{"compound": "(110)-oriented PdCr surface", "space_group": "No. 63", "method": "r2SCAN", "E_vac − EF [eV]": 4.42}
{"compound": "AgBSe2", "space_group": "No. 122", "method": "HSE06", "calculated minimum direct band gap [eV]": 2.62}
{"compound": "Nb3YO6", "space_group": "No. 189", "method": "HSE06", "calculated band gap [eV]": 1.92}
{"compound": "Mn2Sr3O7", "space_group": "No. 139", "method": "r2SCAN", "rigidity modulus [GPa]": 95, "tensile modulus [GPa]": 237}
{"compound": "elpasolite-type InAgCs2F6", "method": "r2SCAN", "fraction of the positive contribution to thermal expansion canceled by modes with negative Grüneisen parameters at 300 K (r2SCAN) [%]": 1, "isochoric thermal pressure coefficient with all vibrational modes fully excited (r2SCAN) [MPa/K]": 3.04}
{"compound": "KB3S5", "space_group": "No. 1", "method": "r2SCAN+rVV10", "calculated band gap [eV]": 2.87}
{"compound": "Fe3O8", "space_group": "No. 166", "method": "r2SCAN", "formation enthalpy [eV/atom]": -0.86}
{"compound": "(310)-oriented MgCa4S5 surface", "space_group": "No. 87", "method": "r2SCAN", "surface energy γ [J m⁻²]": 0.50}
{"compound": "SrWSiN4", "space_group": "P1", "method": "r2SCAN", "bulk elastic modulus [GPa]": 87}
{"compound": "Al20Si4P15", "space_group": "No. 119", "method": "r2SCAN, from the optical spectrum", "Drude plasma frequency [eV]": 1.83}
{"compound": "(110)-oriented ZnNiYSi2 surface", "space_group": "No. 119", "system": "NM calculation", "method": "PBEsol", "E_vac − EF [eV]": 4.17}
{"compound": "(210)-oriented Nb3ScBa4O12 surface", "space_group": "No. 229", "method": "r2SCAN", "surface energy γ [J m⁻²]": 1.33}